Computed values

Calculations on the (10-10) surface of 2H-AlP (10.0 Å thick film) with PBE+D3(BJ) (remark: doubtful: it includes the strain energy of another functional's geometry) yield a surface energy of 1.08 J/m2. With DFT (PBE), we obtain for monoclinic CoCu (C2/m) an energy of formation of 0.17 eV/atom. Calculations on a slab cut parallel to the (11-20) plane of PtCu (approximately 10 Å thick, {110} in cubic notation) with RPBE (remark: doubtful) yield a density of states within about 0.2 eV of the Fermi level of 0.580 states/eV per atom. Calculations on the (010) surface of monoclinic Cu2GeS3 (Cc) (16.7 Å film) with PET-OMAD-S (machine-learned potential) yield a surface energy of 0.43 J/m2. With PBE+D3(BJ), we obtain for a 2D form of monoclinic ZnWO4 (C2/c) (1L) an energy of formation of -1.85 eV/atom. With DFT (r2SCAN), we obtain for the (001) surface of C49 TiSi2 (7.1 Å thick film) a work function of 4.52 eV. In the lab, TiSi2 (Fddd) shows a work function of 3.95 eV. Calculations on the neutral P vacancy (next to 6 Os and 3 Ti) in trigonal TiOsP (P31m) (27 atoms/cell) with DFT (PBEsol) yield a density of states within about 0.4 eV of the Fermi level of 0.529 states/eV per atom. Calculations on the (10-10) surface of hcp Ir (P63/mmc) (11.8 Å film) with DFT (PBEsol) yield a density of states within about 0.2 eV of the Fermi level of 1.361 states/eV per atom. With HSE06@PBE, we obtain for the (110) surface of chalcopyrite ZnGeP2 (I-42d) (7.8 Å film) a computed smallest direct gap of 1.786 eV. In experiments on bulk ZnGeP2 (chalcopyrite, I-42d), the smallest direct gap is 2.37 eV (298 K). With rev-vdW-DF2, we obtain for rhombohedral V6Bi3Sb (R3m) (remark: doubtful: it includes the strain energy of another functional's geometry) an energy of formation of 0.09 eV/atom. Calculations on Pb substituting for Na in Na6S2O8FCl (Fm-3m) (1 in 12) with DFT (PBEsol) (remark: doubtful) yield a computed widest gap near the Fermi level of 3.626 eV. Calculations on the (010) surface of orthorhombic TiNbSi4 (Amm2) (7.0 Å thick film) with DFT (PBEsol) yield a density of states within about 0.2 eV of the Fermi level of 0.488 states/eV per atom.